{"compound": "Mg4Ni2In3", "space_group": "C2/m", "method": "r²SCAN", "states at the Fermi level per eV per atom of its element (Ni 3d)": 0.35, "states at the Fermi level per eV per atom of its element (In 5s)": 0.048, "states at the Fermi level per eV per atom of its element (In 5p)": 0.38}
{"compound": "La₄Ag₂N", "space_group": "I4/mmm, no. 139", "method": "r²SCAN", "states at the Fermi level per eV per atom of its element (La 5d)": 1.26, "states at the Fermi level per eV per atom of its element (La 4f)": 0.094, "states at the Fermi level per eV per atom of its element (Ag 4d)": 0.068, "states at the Fermi level per eV per atom of its element (N 2p)": 0.071}